Computed values

Formula & Symmetry & Case & Method & Remark & Result \\
\hline
amorphous InGaZnO4 (cooled at 270 K/ps) & - & 96 O atoms, defect-free, quenched sample 7 & r2SCAN & not checked against measurements; a learned potential made the glass & standard deviation over atoms of the initial-state O 1s shift 0.34 eV; lowest initial-state O 1s binding-energy shift (relative to their mean) -0.72 eV; highest initial-state O 1s binding-energy shift (relative to their mean) 0.70 eV \\
methylated a-SiO$_{2}$ representing SiOCH, with surface densities of 2.8 nm⁻² for Si-CH$_{3}$ and 1.4 nm⁻² for OH & - & reaction OH* + OctSH → C8H17S* + H2O (OctSH = 1-octanethiol), cell footprint 2.90 nm² & r2SCAN+rVV10 & one patch of a glass that a learned potential made; the slab may have a lower form & length of the new Si-S bond in the product 2.10 Å \\
gas-phase ion-pair formation e⁻ + InH2(SMe) → InH2⁺ + SMe⁻ + e⁻ & - & - & PBE0-D3(BJ)//ωB97X-D3(BJ) & not checked against measurements & thermochemical threshold energy at 0 K 8.06 eV \\
gaseous Ru(C4H6) & - & name: (butadiene)ruthenium & binary-encounter-Bethe (BEB) theory on Hartree-Fock orbitals with an ωB97M-V threshold & not checked against measurements; Hartree-Fock's electronic state may differ from DFT's & peak total electron-impact ionization cross section 17.5 Å²; electron energy at the peak of the ionization cross section 70 eV \\
lone gold adatom on suspended monolayer 1H-WSe$_{2}$ with one W vacancy and its entire first Se coordination shell of six atoms also vacant & - & adsorption geometry, 74-atom sheet under periodic boundary conditions & r2SCAN+rVV10 & - & highest filled level relative to the vacuum (on the atom's side) -5.36 eV; lowest empty level relative to the vacuum (on the atom's side) -4.97 eV \\
amorphous Ga$_{2}$O$_{3}$ (a-Ga$_{2}$O$_{3}$) & - & O atom (bonded to 3 Ga; 3.07 Å from the defect) at interstitial H (charge +1; as a hydroxyl; nearest metals Ga at 2.3 Å, Ga at 2.3 Å, Ga at 2.8 Å, Ga at 2.8 Å and Ga at 3.2 Å) & r2SCAN & not checked against measurements; a learned potential made the glass; without the cell's charged background, about 0.2 eV higher per unit of positive charge; with the core hole its sign may differ & initial-state O 1s binding-energy shift (relative to its element's mean in the defect-free film) -0.37 eV; initial-state O 1s binding-energy shift (relative to the same atom without the defect) 0.10 eV \\
Heusler AlTaNi$_{2}$ & - & - & HSE06 & not checked against measurements; the lattice has imaginary phonons at 295 K in one or more functionals & Fermi surface area summed over both spins 23.2 Å⁻²; mean Fermi velocity 5.75 ×10⁵ m/s; density of states at the Fermi level 0.337 states/(eV atom) \\
Ga$_{3}$Pd$_{2}$La & P6/mmm & cell and coordinates from the r²SCAN meta-GGA & LAK + Boltzmann transport with a constant mean free path & the same calculation in r2SCAN missed its lab check & apparent carrier density from the size of the mean Hall coefficient at 295 K 5.29 ×10²² cm⁻³; Hall mobility at 295 K per nm of mean free path 0.942 cm²/(V s) \\
gas-phase reaction ScCp3 → ScCp2 + Cp & - & - & a collision-limit estimate on r2SCAN-D4//PBE0-D3(BJ) with Lindemann falloff & not checked against measurements & log10 of an upper bound on the rate constant in s⁻¹ (300 °C, in 100 Pa of N2) -4.6 \\
YF3(010) & - & reaction Y* + F* + SiH4(g) → YH* + SiH3F(g) at a top Y atom (originally bonded to 8 F), 1.66 nm² cell & ωB97M-V//r2SCAN+rVV10 & not checked against measurements & reaction energy of the ligand's uptake 1.30 eV \\
gaseous ZrF(OH)3 & - & name: fluorotrihydroxozirconium & ωB97M-V//ωB97X-D3(BJ) & - & O 2p share of the orbital emptied by vertical ionization 99 %; root-mean-square radius of the orbital emptied by vertical ionization 2.0 Å \\
N on O's site with added F near the interface of amorphous SiO2 on amorphous InGaZnO4 (model 2) & - & 3.5 Å into the amorphous InGaZnO4 from interface 1 & TASK & one site in one model; a metastable level in HSE06; the glass itself may hold the carrier; includes a wider rearrangement of the stack; the same calculation in HSE06 missed its lab check & transition level above valence band of amorphous InGaZnO4 (+1/0) 1.61 eV; transition level above valence band of amorphous InGaZnO4 (0/-1) 1.64 eV; transition level above valence band of amorphous InGaZnO4 (-1/-2) 0.55 eV \\
gas-phase reaction Sn(iPr)(NMe2)3 + HF → Sn(iPr)F(NMe2)2 + HNMe2 & - & - & transition-state theory on ωB97M(2)//PBE0-D3(BJ) & not checked against measurements; the reactants first form a complex; the barrier from the reactants' complex may be much higher & log10 of the rate per molecule in s⁻¹ under 100 Pa of the co-reactant (400 °C) 6.8 \\
tetragonal (P42/nmc) ZrO2 with Si on 3.12% of the cation sites and uncompensated vacancies on 1.56% of the O sites & - & stress-free, one quasi-random Zr31SiO63 cell & PBEsol & the same calculation in r2SCAN+rVV10 missed its lab check & mean static permittivity (at fixed strain) 42.5; lowest principal static permittivity (at fixed strain) 22.3; middle principal static permittivity (at fixed strain) 50.9; highest principal static permittivity (at fixed strain) 54.2 \\
gaseous MoMe3⁻ & - & quintet, anion of: trimethylmolybdenum & r2SCAN-D4//ωB97X-D3(BJ) & the triplet is spin-contaminated, so the true gap may differ much; a ground state's spin is unsure & electronic energy of the triplet relative to the quintet -0.08 eV \\
aqueous cleavage of the Si-N bond of Si(OH)2-NH in the ring Si(OH)2NH(SiH2NH)2 (a cluster model of silicon nitride) by HF with H3O⁺ & - & 1 M pre-complexed etchant, +3 explicit H2O, associative route & PBE0-D3(BJ)/SMD//B3LYP-D4 & this method missed its lab check; the change with temperature is unreliable; ωB97M-V's Si-N barriers are far below those from measured etch rates & log10 of the Eyring rate per bond in s⁻¹ (80 °C, 1 mol/L of preassociated etchant) 7.6 \\